With ωB97M(2)//PBE0-D3(BJ), we obtain for gaseous Pd(MeCp)2 (remark: a ground state's spin is unsure) a singlet–triplet splitting, ES − ET of -13.6 kJ/mol. With PBE0-D3(BJ)//ωB97X-D3(BJ), we obtain for gaseous MoO2 (remark: the singlet is spin-contaminated, so the true gap may be twice this) a S–T gap (E_singlet − E_triplet) of 24.7 kJ/mol. Calculations on gaseous Mo(HCOO)(OH)I2 with ωB97M-V//ωB97X-D3(BJ) (remark: the singlet is spin-contaminated, so the true gap may be twice this) yield a S–T gap (E_singlet − E_triplet) of 34.9 kJ/mol. Calculations on gaseous Mo(SiH3O)2Cl2 with PBE0-D3(BJ)//ωB97X-D3(BJ) (remark: the singlet is spin-contaminated, so the true gap may be twice this) yield a S–T gap (E_singlet − E_triplet) of 34.7 kJ/mol. With PBE0-D3(BJ)//ωB97X-D3(BJ), we obtain for gaseous PtF6 (remark: the singlet is spin-contaminated, so the true gap may be twice this; strong spin-orbit coupling is left out) a S–T gap (E_singlet − E_triplet) of 16.4 kJ/mol. Calculations on gaseous Co(OC6H5)(CO)2 with r²SCAN-D4//ωB97X-D3(BJ) (remark: a ground state's spin is unsure) yield a S–T gap (E_singlet − E_triplet) of -29.7 kJ/mol. Calculations on gaseous RuO(tmm)(CO)2 (tmm: trimethylenemethane) with ωB97M-V//ωB97X-D3(BJ) (remark: the singlet is spin-contaminated, so the true gap may be twice this; a species has a lower, rearranged form) yield a S–T gap (E_singlet − E_triplet) of 36.6 kJ/mol. Calculations on gaseous Ru(acnac)2 (acnac: 4-methylamino-3-penten-2-onato) with r²SCAN-D4//PBE0-D3(BJ) yield a singlet–triplet splitting, ES − ET of 27.2 kJ/mol. With PW6B95-D3(BJ)//ωB97X-D3(BJ), we obtain for gaseous Ni(HCOO)Cl (remark: the singlet is spin-contaminated, so the true gap may be twice this) a S–T gap (E_singlet − E_triplet) of 37.4 kJ/mol. With ωB97M-V//ωB97X-D3(BJ), we obtain for gaseous Mo(N(CH3)2)Cl3 (remark: the singlet is spin-contaminated, so the true gap may be twice this) a S–T gap (E_singlet − E_triplet) of 28.0 kJ/mol. With r²SCAN-D4//ωB97X-D3(BJ), we obtain for gaseous Mo(SiClF2)Cl3 (remark: the singlet is spin-contaminated, so the true gap may be twice this) a S–T gap (E_singlet − E_triplet) of 37.0 kJ/mol. With PW6B95-D3(BJ)//ωB97X-D3(BJ), we obtain for gaseous Ni(NH2NH)Cl (remark: a ground state's spin is unsure) a S–T gap (E_singlet − E_triplet) of 3.4 kJ/mol. Calculations on gaseous NiH(EtCp) with PBE0-D3(BJ)//ωB97X-D3(BJ) (remark: the singlet is spin-contaminated, so the true gap may be twice this) yield a S–T gap (E_singlet − E_triplet) of 35.5 kJ/mol.